DFT results

rev-vdW-DF2 predicts that the band of the rock of CH3 bonded to Si (the 3rd highest in wavenumber of 3 such; one mode per cell) at the reacting site after the step O-H* + SiMe3(NMe2) → O-SiMe3* + HNMe2 on hydroxylated wurtzite ZnO(0001) slab carrying 5.6 bridging OH groups per square nanometer (A_cell = 1.1 nm²) (remark: such values missed their lab check in r2SCAN+rVV10; the slab has an unscreened polarization field; the product may have lower forms) has a harmonic wavenumber of 641 cm-1. DD-PBE0 on HSE06 geometries predicts that an O interstitial complexed with Y on the La site (O_i–Y_La) in hexagonal lanthanum oxide (charge -1, spin 1/2, about Cs symmetry, nucleus: La with 7 O at 2.35 to 2.73 Å, 3.93 Å from the atom with the most spin) (remark: this charge is never the stable one; the isotropic part lacks core polarization) has an isotropic ¹³⁹La hyperfine coupling a of 23.3 MHz and an axial ¹³⁹La hyperfine coupling b (A∥ = a + 2b) of 10.6 MHz. r2SCAN ΔSCF on r2SCAN+rVV10 geometries gives a surface W atom (bonded to H and 10 W, and to B of the adsorbate; level with the adsorbate-free surface's top heavy atom; one of 2 alike) beside the adsorbed product of the step B2H6 → H* + B2H5* (B2H6 dissociates at its B-H bond) on pristine W(110) (at a coverage of 0.88/nm²) (remark: its lab check passed, but had no case like this; the product may have lower forms) a core-level W 4f7/2 binding energy (from the Fermi level, calibrated to one measured line) of 31.18 eV, a core-level W 4f7/2 binding-energy shift (relative to the substrate's own line) of -0.21 eV, an initial-state part of the W 4f7/2 shift (relative to the substrate's own line) of -0.10 eV and a final-state (screening) part of the W 4f7/2 shift (relative to the substrate's own line) of -0.11 eV. HSE06 on r2SCAN geometries gives an O atom (bonded to 1 Ga and 3 Zn; 3.98 Å from the defect) at an O vacancy (charge 0; the missing O was bonded to 1 Ga and 2 Zn; nearest metals Ga at 1.5 Å, Zn at 1.8 Å, Zn at 2.1 Å, Ga at 2.8 Å and Ga at 3.3 Å) in Ga-Zn-O in the amorphous phase (Ga:Zn at. ratio 1:1) (remark: such values missed their lab check; a learned potential made the glass) a quadrupole coupling C_Q of ¹⁷O of 2.40 MHz. r2SCAN meta-GGA predicts that an O atom (bonded to 4 Zn at 1.92 to 1.99 Å) in In-Zn-O in the amorphous phase (In:Zn at. ratio 1:5) (quenched, defect-free, sample ID 4) (remark: such values missed their lab check; a learned potential made the glass) has a quadrupole coupling C_Q of ¹⁷O of 2.51 MHz and a field-gradient asymmetry η of 0.12. HSE06 hybrid DFT predicts that Ge on Zr's site next to Si on Zr's site in monoclinic ZrO2 (P21/c) (charge +1, spin 1/2, about C1 symmetry, nucleus: Zr with 7 O at 2.04 to 2.29 Å, 2.19 Å from the atom with the most spin) (remark: the isotropic part lacks core polarization) has an axial ⁹¹Zr hyperfine coupling b (A∥ = a + 2b) of -0.95 MHz. harmonic transition-state theory on r2SCAN+rVV10//rev-vdW-DF2 predicts that the reaction cyclo[CH2CH2CH2CH2CH2CH]* → cyclo[CH2CH2CH2CH2CHCH]* + H* on Ir(100) (remark: the same calculation in rev-vdW-DF2 missed its lab check on barriers) has a log10 of the forward rate constant in s⁻¹ (200 °C) of 10.3, a log10 of the forward rate constant in s⁻¹ (300 °C) of 10.8, a log10 of the forward rate constant in s⁻¹ (400 °C) of 11.1 and a log10 of the backward rate constant in s⁻¹ (300 °C, per site at unit coverages) of 3.8. HSE06 hybrid DFT predicts that interstitial W (W_i) in cubic strontium titanate (Pm-3m, No. 221) has a distance from the W atom to its nearest neighbour, O (charge +3) of 1.94 Å. DD-PBE0 on HSE06 geometries predicts that the O vacancy complexed with W on the Hf site (VO–WHf) in monoclinic hafnium oxide (Q = +2, S = 1, O site, CN 3, avg. d(O–Hf) = 2.08 Å, ~C1) has a net spin on all the Hf atoms of 0.13 electrons, a net spin on all the O atoms of 0.49 electrons and a net spin on all the W atoms of 1.37 electrons. LC-ωPBE-D3(BJ)/SMD//B3LYP-D4 gives Si(SiH3)3-Cl + OH⁻ (Si-Cl cleavage in water, cluster model of halogen-etched Si) (etchant at 1 mol/L, no additional explicit waters, direct adduct-free path) (remark: this method missed its lab check; with so few waters the separated reactants lie too high, so the etchant seems too reactive) a Gibbs energy of the reactant complex relative to the separated reactants (25 °C) of 20.4 kJ/mol and a Gibbs energy of the product complex relative to the separated reactants (25 °C) of -118.0 kJ/mol. r2SCAN+rVV10 predicts that the reaction NH2* + H2O2 → OOH* + NH3 (surface group's replacement) on NH2/H-terminated GaN(10-10) (one NH2 per surface Ga, one H per surface N) (lateral cell size 0.99 nm²) (remark: not checked against measurements) has an adsorption energy before reaction (negative if bound) of -0.91 eV, a reaction energy (from the separated reactants to the separated products) of -0.54 eV, a reaction energy (from the separated reactants to the separated products, at the best site found) of -0.81 eV and a reaction energy (from the separated reactants to the adsorbed products, before desorption) of -0.14 eV. PBEsol on HSE06 geometries gives interstitial H complexed with the Y vacancy (H_i–V_Y) in bixbyite yttrium oxide (charge -1, spin 1/2, on the Y site with 6 O at a mean 2.28 Å, about C1 symmetry, nucleus: O with 3 Y at 2.15 to 2.19 Å, 3.25 Å from the atom with the most spin, mean of 2 alike) (remark: this charge is never the stable one) an isotropic ¹⁷O hyperfine coupling a of -3.49 MHz, an axial ¹⁷O hyperfine coupling b (A∥ = a + 2b) of -9.18 MHz, a quadrupole coupling eQVzz/h of ¹⁷O of -2.03 MHz and a net spin on the atom (in its Voronoi cell) of 0.063 electrons. HSE06 hybrid DFT predicts that Rh on the Al site (RhAl) in luzonite-type Ga3AlAs4 (alloy with ordered site occupancies) (remark: a charge may not be stable) has a highest stable charge of 2 e and a lowest stable charge of -2 e. HSE06 hybrid DFT gives O vacancy with added N near the amorphous SiO2/amorphous InGaZnO4 interface (at a depth of 0.3 Å in amorphous SiO2 from interface 1) (remark: one site in one model; the passivant doesn't stay bonded at the defect; includes a wider rearrangement of the stack; an unsure charge correction; its depth differs with its charge; this method missed its lab check) a transition level above valence band of amorphous InGaZnO4 (+5/+1) of 1.81 eV. HISS gives P on the Si site complexed with P on the Si site (PSi–PSi) in β-silicon nitride (overall spin moment 1 μB when the defect charge is -1, 0 μB when it is -2) (remark: it has rearranged away from the named sites; one charge is never the lowest (negative U); such values missed their lab check) a vertical emission energy if radiative (electron capture at charge -1) of 0.41 eV, a vertical photoionization energy (electron release from charge -2) of 3.18 eV, a vertical emission energy if radiative (hole capture at charge -2) of 3.44 eV and a vertical photoionization energy (hole release from charge -1) of 6.22 eV. r2SCAN+rVV10 on rev-vdW-DF2 geometries predicts that an ordered monolayer of the phosphonic acid C10H6F17O3P (R-PO(OH)2 → RPO3H* + ½ H2, R = 1H,1H,2H,2H-perfluorodecyl) on uncoated RuAl(110) substrate (2.28 molecules per square nanometre, with 2 in the computational cell) (remark: this kind of calculation missed its lab check; r2SCAN+rVV10's magnetism here may be an artefact; such changes were mostly too negative) has a change in work function on coating of -1.42 eV. ωB97M-V//ωB97X-D3(BJ) gives the gas-phase oxidative addition TaHCp2 + Si2H6 → TaH(SiH3)2Cp2 (remark: this method missed its lab check on activation energies; spin-contaminated; strong spin-orbit coupling is left out) an activation enthalpy at 298 K (from separated reactants, singlet path) of 28.7 kJ/mol. rev-vdW-DF2 predicts that CH3CH* → CH2CH* + H* on Hf/N-terminated HfN(100) (remark: this method missed its lab check) has an activation barrier from the adsorbed reactant of 0.56 eV. DD-PBE0 on HSE06 geometries gives Cr on the Si site (CrSi) in 3C-silicon carbide (3C polytype, charge +1, spin 1/2, about D2d symmetry, nucleus: C with 4 Si at 1.88 to 1.89 Å, 3.62 Å from the atom with the most spin, mean of 8 alike) an isotropic ¹³C hyperfine coupling a of 0.61 MHz, an axial ¹³C hyperfine coupling b (A∥ = a + 2b) of 0.48 MHz and a net spin on the atom (in its Voronoi cell) of 0.000 electrons. PBEsol on r2SCAN geometries predicts that Rh on the C site (RhC) in tantalum carbide (Fm-3m, No. 225) (chemical-potential range limited by precipitation of the pure elements or by vacancies forming spontaneously, without other compounds as competing phases) (remark: not checked against measurements) has a solution energy (Ta-rich, Rh from bulk Rh) of 3.66 eV and a solution energy (C-rich, Rh from bulk Rh) of 4.09 eV. r2SCAN+rVV10 predicts that the etch step (*Si)2SiCl2 + Cl2(g) → (*Si)SiCl3 + *SiCl (Cl2 breaking the Si-Si back bond; once the site has reacted with 1 HCl) on Si(100)-(2×1), with one H on each dimer atom (1.18 nm² cell) has a zero-point correction to the adsorption energy before reaction of 0.01 eV. optB86b-vdW gives the GaSe/In2Te3 heterobilayer with polar α-In2Se3-type In2Te3 (2×2 GaSe on the octahedral side of a √3×√3 polar layer strained to match, 30° twist, P away from GaSe) (remark: not checked against measurements) a conduction band offset (GaSe's edge minus the polar layer's) of 1.132 eV and a conduction band edge of GaSe relative to the vacuum below the polar layer of -3.000 eV. PBEsol on r2SCAN geometries predicts that the recoil ejection of AlF from the surface of AlN(10-10), with one F on each top Al and one H on each top N (kick along the outward normal to the group AlF as a whole, which has 3 Al-N bonds to the surface and whose Al lies 1.56 Å below the highest atom, 0.93 nm² cell at 0 K) (remark: not checked against measurements) has a frozen-atom removal energy (to take neutral AlF far away with every atom frozen) of 9.11 eV. RPBE on r2SCAN geometries gives K diffusing by the vacancy mechanism in Mo3Al (Pm-3n, No. 223) (on the Mo sublattice, in a pair with one Mo vacancy) (remark: not checked against measurements; activation energies built on it missed their lab check) a migration barrier (along [010]) of 4.55 eV, a upper bound on the migration barrier (in all three dimensions) of 5.14 eV and a top of the highest hop in which the guest moves (above the lowest guest-vacancy pair) of 4.55 eV. transition-state theory on rev-vdW-DF2//r2SCAN+rVV10 predicts that the reaction SiH2Cl2 → SiH2Cl* + Cl* (dissociative adsorption) on bare α-Al2O3(0001) (lateral cell size 1.37 nm²) (remark: r2SCAN+rVV10 missed its lab check on barriers) has a log10 of the rate constant of crossing the barrier in s⁻¹ (from the adsorbed state, 100 °C) of 10.0, a log10 of the rate constant of crossing the barrier in s⁻¹ (from the adsorbed state, 200 °C) of 10.4, a log10 of the rate constant of crossing the barrier in s⁻¹ (from the adsorbed state, 300 °C) of 10.7 and a log10 of the rate constant of crossing the barrier in s⁻¹ (from the adsorbed state, 400 °C) of 11.0. ωB97X-D3(BJ) gives the gas-phase protolysis Ti(N(CH3)2)2Cl2 + HCOOH → Ti(N(CH3)2)(HCOO)Cl2 + HN(CH3)2 a Ti-N distance (reacting bond in the first reactant) of 1.84 Å, a Ti-N Mayer bond order (reacting bond in the first reactant) of 1.15, a Hirshfeld charge on the Ti in the first reactant of 0.45 e, a H-O distance (reacting bond in the second reactant) of 0.97 Å and a H-O Mayer bond order (reacting bond in the second reactant) of 0.95. r2SCAN+rVV10 predicts that a wurtzite Al0.67Sc0.33N(0001) film sandwiched between two W(110) electrodes under short-circuit boundary conditions (8 cation planes thick, ordered alloy with zigzag chains of the rarer cation, bcc W strained to fit the film, abrupt single-domain model, with 1/3 N removed for each outermost cation at its top interface, polarized away from the top interface) (remark: not checked against measurements) has a shift of the top interface's electron barrier from the stoichiometric interface's of -0.02 eV. harmonic transition-state theory on optB88-vdW//rev-vdW-DF2 predicts that the reaction Al(Me-amd)(CH3)2* → Al(CH3)2* + Me-amd* on Al/Cu-terminated η2-CuAl(001) (axes b < c < a) (Me-amd: N,N'-dimethylacetamidinate) (remark: the same calculation in rev-vdW-DF2 missed its lab check on barriers; no saddle was found on the path) has a log10 of the forward rate constant in s⁻¹ (200 °C) of 9.5, a log10 of the forward rate constant in s⁻¹ (300 °C) of 10.4, a log10 of the forward rate constant in s⁻¹ (400 °C) of 11.1, a log10 of the backward rate constant in s⁻¹ (300 °C, per site at unit coverages) of 9.7 and a log10 of the reaction probability per collision from the gas (300 °C) of 0.0. LAK on r2SCAN geometries predicts that a Ga atom (bonded to 4 O; 2.83 Å from the defect) at interstitial H (charge -1; as H on metal; nearest metals Zn at 1.7 Å, In at 1.8 Å, Ga at 2.8 Å, Ga at 2.9 Å and Ga at 3.4 Å) in non-crystalline In–Ga–Zn oxide with [In]:[Ga]:[Zn] = 1:4:1 (remark: such values missed their lab check; a learned potential made the glass; usually not the lowest form at this charge) has a quadrupole coupling C_Q of ⁷¹Ga of -15.1 MHz. HSE06 on r2SCAN geometries gives an H atom (neighbours In at 1.78 Å (which has 4 O), In at 2.00 Å (4 O); nearest O at 2.22 and 2.64 Å) at interstitial H (charge -1; as H on metal; nearest metals In at 1.8 Å, In at 2.0 Å, Ga at 2.4 Å, Ga at 3.3 Å and Ga at 3.6 Å) in In-Ga-O in the amorphous phase (In:Ga at. ratio 2:1) (remark: such values missed their lab check, which had only other elements; a learned potential made the glass; usually not the lowest form at this charge) a quadrupole coupling C_Q of ²H of 0.049 MHz and a field-gradient asymmetry η of 0.79. r2SCAN meta-GGA predicts that V_Ni–V_Si complex in nickel disilicide (Fm-3m, No. 225) (remark: not checked against measurements; which defect holds an off-stoichiometry is unsure) has a binding energy (positive if they attract) (Si vacancy and Ni vacancy) of 0.08 eV. DD-PBE0 on HSE06 geometries gives W on the Hf site complexed with F on the O site (WHf–FO) in HZO (Pc, No. 7) (polar orthorhombic phase, Hf and Zr in alternate (001) planes, charge +1, spin 1, on the O site with 2 Hf and 1 Zr at a mean 2.11 Å, about C1 symmetry, nucleus: O with 1 W at 2.07 Å, 2 Zr at 2.15 to 2.28 Å and 1 Hf at 2.23 Å, 2.07 Å from the atom with the most spin) (remark: the sign means little, as η is near 1) a quadrupole coupling eQVzz/h of ¹⁷O of -1.55 MHz.